First-principles data

α-quartz silica, O vacancy neighboring a P substitutional on Si (V_O–P_Si), charge 0, spin 1/2, about C1 symmetry, nucleus: O with 2 Si at 1.61 to 1.64 Å, 1.64 Å from the atom with the most spin, the higher in isotropic coupling's size of 2 such / r2SCAN on HSE06 geometries (remark: in a test radical the isotropic part was over 25% off the all-electron value) / isotropic ¹⁷O hyperfine coupling a -53.2 MHz / axial ¹⁷O hyperfine coupling b (A∥ = a + 2b) -13.0 MHz
HfO2 in Pca21, interstitial O, charge +1, spin 1/2, about C1 symmetry, nucleus: O with 3 Hf at 2.06 to 2.15 Å, 2.55 Å from the atom with the most spin / HSE06 (remark: this charge is never the stable one; the electron may be partly the host's own) / isotropic ¹⁷O hyperfine coupling a -8.46 MHz / axial ¹⁷O hyperfine coupling b (A∥ = a + 2b) -6.27 MHz / quadrupole coupling eQVzz/h of ¹⁷O 2.48 MHz / field-gradient asymmetry η 0.30 / net spin on the atom (in its Voronoi cell) 0.035 electrons / net s spin on the atom (in its PAW sphere) 0.001 electrons